DFT results

Compound, Space group, Method, Result, lab value
OsAc₆I₁₀, P1̄, r2SCAN+rVV10, density 6.09 g/cm³; energy above competing phases 11 meV/atom; cohesive energy 4.19 eV/atom; states at Fermi level 0.00 per eV per atom, -
Ti₃Sb, Pm3̄n, PBEsol, density 6.45 g/cm³; states at Fermi level 1.75 per eV per atom, -
MnThSe3, Cmcm, r²SCAN, density 7.17 g/cm³; cohesive energy 4.94 eV/atom, -
Mn₂Ba₂SbAs₃, Imm2, r²SCAN, density 5.64 g/cm³; energy above competing phases 11 meV/atom; cohesive energy 3.67 eV/atom, -
Ta2CH2, P-3m1, r²SCAN, density 13.68 g/cm³; cohesive energy 6.03 eV/atom; states at Fermi level 0.33 per eV per atom, -
K₂ZrP₂O₈, P3̄, r2SCAN+rVV10, density 2.91 g/cm³; energy above competing phases -19 meV/atom; cohesive energy 5.75 eV/atom, -
S₁₃Cl₉As, R3, r2SCAN+D4, density 2.17 g/cm³; energy above competing phases 96 meV/atom, -
SnCdTl₂S₄, I4̄2m, r2SCAN+rVV10, density 6.29 g/cm³; cohesive energy 3.30 eV/atom, -
PdErSi, Pnma, PBE, density 9.01 g/cm³; energy above competing phases 18 meV/atom; states at Fermi level 0.48 per eV per atom, -
AlAsO4, I-4, r²SCAN, density 2.82 g/cm³; energy above competing phases 13 meV/atom, AlAsO4 (P3121): density 3.25 g/cm³
Re₂Th₂O₁₁, I4/mmm, r²SCAN, density 7.10 g/cm³; energy above competing phases 208 meV/atom; cohesive energy 6.33 eV/atom, -
Au₂NaKO₄, C2/m, r2SCAN+rVV10, density 7.44 g/cm³; energy above competing phases 25 meV/atom; cohesive energy 3.54 eV/atom, -